Simulation summary

We ran r2SCAN meta-GGA on an In atom (with a share of the trapped electrons; neighbours O at 2.05, 2.19 and 2.21 Å; nearest metal Zn at 2.64 Å; 4.04 Å from the defect) at interstitial H (charge -1; as a hydroxyl; nearest metals Zn at 2.4 Å, Zn at 2.6 Å, Zn at 2.7 Å, Zn at 2.7 Å and Zn at 2.9 Å) in In-Zn-O in the amorphous phase (In:Zn at. ratio 1:1) (remark: such values missed their lab check, which had only other elements; a learned potential made the glass; it may ionize in a larger cell; metals trap two of the electrons, and in HSE06 such forms are almost never as stable as charge +1; includes a lasting rearrangement of the glass) and found that its ¹¹⁵In quadrupole coupling C_Q (eQV_zz/h) is -425 MHz and its asymmetry parameter η of the electric field gradient tensor is 0.48.